Computed values

transition-state theory on r2SCAN+rVV10 gives the reaction Sn-O + NH3 → Sn-NH2 + H-O of one molecule with one Sn-O bond in SnO2 (amorphous) (at one 2.01 Å bond picked for a low transition state, with the attacked Sn bonded to 6 O, and the leaving O to 3 Sn at angles of 132° and 138° to the bond) (remark: not checked against measurements; a learned potential made the glass; other bonds change too; may be several orders of magnitude too high; the search is unsure in glasses with a metal; includes the molecule's move from another atom, where it may react more easily; the attacked bond doesn't fully break; no tunnelling or back reaction) a log₁₀ of the elementary-step rate constant in s⁻¹ once the molecule has reached the bond, at 25 °C of 6.5.
BEEF-vdW + harmonic transition-state theory on rescaled rev-vdW-DF2 geometries and vibrations predicts that O diffusion into the Si-terminated hexagonal MoSi2(10-11) surface (1.4 O atoms/nm², from its most stable site on the surface to that up to 2.15 Å deep) (remark: not checked against measurements; the saddle leads to a state with a displaced host atom) has a lg(k/s⁻¹) at 200 °C of -14.8, a lg(k/s⁻¹) at 300 °C of -9.9 and a lg(k/s⁻¹) at 400 °C of -6.5.
rev-vdW-DF2 + harmonic transition-state theory gives H diffusion into the Si-terminated PtSi(011) surface (axes b < a < c, the most weakly bound atom of an adsorbed layer of 10.1 H atoms/nm² (8 per cell), with the others left on the surface, from its most stable site on the surface to that up to 2.37 Å deep, no tunneling) (remark: not checked against measurements; metastable, as a structure with two adatoms bonded lies lower) a lg(k/s⁻¹) at 200 °C of -1.6, a lg(k/s⁻¹) at 300 °C of 0.9 and a lg(k/s⁻¹) at 400 °C of 2.7.
transition-state theory on r2SCAN+rVV10 predicts that the reaction Si-H + H2S → Si-SH + H2 of one molecule with one Si-H bond in hydrogenated amorphous silicon, with 10% H (modelled as H12Si108) (at one 1.49 Å bond picked as typical, with the attacked Si bonded to 2 H and 2 Si, and the leaving H to 1 Si) (remark: not checked against measurements; a learned potential made the glass; may be several orders of magnitude too high; no tunnelling or back reaction) has a log₁₀ of the elementary-step rate constant in s⁻¹ once the molecule has reached the bond, at 25 °C of -10.3.
RPBE + harmonic transition-state theory on rescaled rev-vdW-DF2 geometries and vibrations predicts that outward hopping of atomic N at the W(100) facet (1.2 N atoms/nm², from its most stable site 2.15 to 4.3 Å deep to that up to 2.15 Å deep) (remark: the same calculation in rev-vdW-DF2 missed its lab check) has a lg(k/s⁻¹) at 200 °C of 4.9, a lg(k/s⁻¹) at 300 °C of 6.3 and a lg(k/s⁻¹) at 400 °C of 7.3.
RPBE + harmonic transition-state theory on rescaled rev-vdW-DF2 geometries and vibrations predicts that B in-diffusion at Rh(211) (stepped surface) (1.4 B atoms/nm², from its most stable site up to 2.15 Å deep to that 2.15 to 4.3 Å deep) (remark: not checked against measurements) has a lg(k/s⁻¹) at 200 °C of -9.6, a lg(k/s⁻¹) at 300 °C of -5.6 and a lg(k/s⁻¹) at 400 °C of -2.8.
transition-state theory on r2SCAN+rVV10 gives the reaction Ga-O + NH3 → Ga-NH2 + H-O of one molecule with one Ga-O bond in amorphous Ga2O3 (at one 1.78 Å bond picked for a low transition state, with the attacked Ga bonded to 4 O, and the leaving O to 2 Ga at an angle of 140° to the bond) (remark: not checked against measurements; a learned potential made the glass; other bonds change too; the search is unsure in glasses with a metal; the attacked bond doesn't fully break; no tunnelling or back reaction) a log₁₀ of the elementary-step rate constant in s⁻¹ once the molecule has reached the bond, at 400 °C of 10.9, a decadic logarithm of the rate in s⁻¹, normalised per bond, with the dissolved molecules in equilibrium with 1 bar of gas at 400 °C of 2.8, a log₁₀ of the elementary-step rate constant in s⁻¹ once the molecule has reached the bond, at 900 °C of 11.9 and a decadic logarithm of the rate in s⁻¹, normalised per bond, with the dissolved molecules in equilibrium with 1 bar of gas at 900 °C of 3.6.
BEEF-vdW + harmonic transition-state theory on rescaled rev-vdW-DF2 geometries and vibrations predicts that inward hopping of O at the Ru (10-11) facet (1.5 O atoms/nm², from its most stable site on the surface to that up to 2.15 Å deep) (remark: the same calculation in rev-vdW-DF2 missed its lab check) has a lg(k/s⁻¹) at 200 °C of -20.5, a lg(k/s⁻¹) at 300 °C of -14.7 and a lg(k/s⁻¹) at 400 °C of -10.5.
RPBE + harmonic transition-state theory on rescaled rev-vdW-DF2 geometries and vibrations gives H diffusing outward at the Al-terminated γ-phase TiAl(110) surface (indices of the four-atom cell, the most weakly bound atom of an adsorbed layer of 10.2 H atoms/nm² (7 per cell), with the others left on the surface, from its most stable site 2.15 to 5 Å deep to that up to 2.15 Å deep, no tunneling) (remark: not checked against measurements) a lg(k/s⁻¹) at 200 °C of 6.8, a lg(k/s⁻¹) at 300 °C of 7.9 and a lg(k/s⁻¹) at 400 °C of 8.6.
r2SCAN+rVV10 + harmonic transition-state theory on rescaled rev-vdW-DF2 geometries and vibrations predicts that inward hopping of N at the Ti (0001) facet (1.9 N atoms/nm², from its most stable site up to 2.15 Å deep to that 2.15 to 4.3 Å deep) (remark: the same calculation in rev-vdW-DF2 missed its lab check; magnetic, but relaxed without spin) has a lg(k/s⁻¹) at 200 °C of -6.0, a lg(k/s⁻¹) at 300 °C of -2.6 and a lg(k/s⁻¹) at 400 °C of -0.2.
r2SCAN+rVV10 + harmonic transition-state theory on rescaled rev-vdW-DF2 geometries and vibrations gives inward hopping of B at the Cu (110) facet (1.8 B atoms/nm², from its most stable site on the surface to that up to 2.15 Å deep) (remark: not checked against measurements; the saddle leads to a state with a displaced host atom) a lg(k/s⁻¹) at 200 °C of 9.8, a lg(k/s⁻¹) at 300 °C of 10.4 and a lg(k/s⁻¹) at 400 °C of 10.8.
transition-state theory on r2SCAN+rVV10 gives the reaction Ge-Se + H2 → Ge-H + H-Se of one molecule with one Ge-Se bond in GeSe (amorphous) (at one 2.38 Å bond picked as typical, with the attacked Ge bonded to 2 Se and 2 Ge, and the leaving Se to 2 Ge at an angle of 105° to the bond) (remark: not checked against measurements; a learned potential made the glass; other bonds change too; may be several orders of magnitude too high; rough, as the saddle's unstable mode wasn't resolved; no tunnelling or back reaction) a log₁₀ of the elementary-step rate constant in s⁻¹ once the molecule has reached the bond, at 25 °C of -7.7 and a decadic logarithm of the rate in s⁻¹, normalised per bond, with the dissolved molecules in equilibrium with 1 bar of gas at 25 °C of -24.7.
RPBE + harmonic transition-state theory on rescaled rev-vdW-DF2 geometries and vibrations predicts that O out-diffusion at the Co/Si-terminated CoSi2(110) surface (the most weakly bound atom of an adsorbed layer of 4.9 O atoms/nm² (4 per cell), with the others left on the surface, from its most stable site up to 2.15 Å deep to that on the surface) (remark: not checked against measurements; a whole plane shifted sideways, so it may depend on the slab's size) has a lg(k/s⁻¹) at 200 °C of 7.2, a lg(k/s⁻¹) at 300 °C of 8.2 and a lg(k/s⁻¹) at 400 °C of 8.9.
RPBE + harmonic transition-state theory on rescaled rev-vdW-DF2 geometries and vibrations gives outward diffusion of H at the ferromagnetic Co(0001) surface (the most weakly bound atom of an adsorbed layer of 14.7 H atoms/nm² (7 per cell), with the others left on the surface, from its most stable site up to 2.15 Å deep to that on the surface, no tunneling) (remark: not checked against measurements; the saddle leads to a state with another adatom moved) a lg(k/s⁻¹) at 200 °C of 10.7, a lg(k/s⁻¹) at 300 °C of 11.1 and a lg(k/s⁻¹) at 400 °C of 11.4.
RPBE + harmonic transition-state theory on rescaled rev-vdW-DF2 geometries and vibrations predicts that B diffusion into the Al/Rh-terminated RhAl(110) surface (1.3 B atoms/nm², from its most stable site on the surface to that up to 2.15 Å deep) (remark: not checked against measurements; run without spin, though it may be magnetic) has a lg(k/s⁻¹) at 200 °C of 3.4, a lg(k/s⁻¹) at 300 °C of 5.0 and a lg(k/s⁻¹) at 400 °C of 6.2.
RPBE + harmonic transition-state theory on rescaled rev-vdW-DF2 geometries and vibrations gives H out-diffusion at the Si/Ti-terminated TiSi(210) surface (axes b < c < a, the most weakly bound atom of an adsorbed layer of 10.3 H atoms/nm² (10 per cell), with the others left on the surface, from its most stable site up to 2.15 Å deep to that on the surface, no tunneling) (remark: not checked against measurements; the saddle leads to a state with another adatom moved) a lg(k/s⁻¹) at 200 °C of 6.8, a lg(k/s⁻¹) at 300 °C of 7.9 and a lg(k/s⁻¹) at 400 °C of 8.7.